Task: estimate the optPBE-vdW result for a neutral missing indium atom (site 3 of 3) in As2In5Sb3 in C2/m (30-site supercell).
Answer: N(E) within ~0.4 eV of E_F 0.473 states/eV per atom

Q: What does HSE12s give for a neutral missing nickel atom (site 1 of 5) in GeNi5PtSi5 in Pm (24-site supercell)?
A: The N(E) within ~0.4 eV of E_F is 0.217 states/eV per atom.

Q: What does rMGGAC give for a neutral Y vacancy in Y3GaN in Pm-3m (40-atom cell)?
A: The N(E) within ~0.4 eV of E_F is 0.346 states/eV per atom.

Q: What does TM give for CuInNi2 in Cmcm?
A: The N(E) within ~0.4 eV of E_F is 0.576 states/eV per atom.

Task: estimate the v2-sregTM result for hafnium on the titanium site (site 1 of 3) in Ga2N3Ti5 in R-3m (20% Hf-doped).
Answer: N(E) within ~0.4 eV of E_F 0.448 states/eV per atom

Q: What does PBEsol give for Cd substituting for Ga in Au5Ga2Ge2 in C2/m (1 in 6)?
A: The N(E) within ~0.4 eV of E_F is 0.343 states/eV per atom.

Q: What does HSE06 give for Ge substituting for Ti in 1T-TiSe2 in P-3m1 (1 in 9)?
A: The N(E) within ~0.4 eV of E_F is 0.133 states/eV per atom.

Q: What does r2SCAN give for nitrogen on the oxygen site (site 1 of 2) in Cu4O3 in I41/amd (8.33% N-doped)?
A: The N(E) within ~0.4 eV of E_F is 0.238 states/eV per atom, the spin polarization ratio near the Fermi energy is -35.30 %, the net spin magnetic moment per cell is 1 Bohr magnetons and the highest spin magnetic moment among all atomic sites is 0.574 Bohr magnetons.

Task: estimate the PBEsol result for Cu3Ga4PdY2 in C222.
Answer: N(E) within ~0.4 eV of E_F 0.500 states/eV per atom

Q: What does PBEsol give for molybdenum on the zirconium site (next to 3 C and 3 N) in CN2TiZr2 in P3m1 (12.5% Mo-doped)?
A: The N(E) within ~0.4 eV of E_F is 0.327 states/eV per atom.

Q: What does r2SCAN give for a neutral missing niobium atom (next to 13 Nb and 1 V) in Nb7V in I4/mmm (32-site supercell)?
A: The N(E) within ~0.4 eV of E_F is 1.367 states/eV per atom.

Task: estimate the r2SCAN result for Cr2GeSe6V in R3.
Answer: N(E) within ~0.4 eV of E_F 0.332 states/eV per atom, spin polarization ratio near the Fermi energy 38.03 % and highest spin magnetic moment among all atomic sites 3.050 Bohr magnetons